DFT results

Ca9As3N2 in P-3m1 | r2SCAN | calculated band-gap energy: 0.00 eV